Simulation summary

| crystal | case | functional | shortest bond from adsorbate N to surface Ru [Å] | C-N bond length within the adsorbate [Å] | N-N bond length within the adsorbate [Å] |
|---|---|---|---|---|---|
| (CH3)2NNH2 adsorbed on Ru(0001) precovered with 1.3 PhEt per nm² | 1.59 nm² cell, PhEt: ethylbenzene | rev-vdW-DF2 | 2.20 | 1.48 | 1.48 |